Task: estimate the r2SCAN+rVV10 result for a V(Hf)⁰ center in hafnium triselenide (HfSe3) (space group P21/m, No. 11) (Hf-rich) (remark: ends as Se on Hf's site beside a vacancy of Se).
Answer: change in net magnetic moment 0.0 Bohr magnetons

Task: estimate the r2SCAN result for the (102) surface plane of zinc silicon nitride (ZnSiN2) (space group I-42d, No. 122) (N termination above Zn2Si2N2).
Answer: energy of occupied surface states above the valence band maximum 1.11 eV, unoccupied surface-state depth (Ec − Ess) 0.59 eV and directionally averaged tensile surface stress -1.0 N/m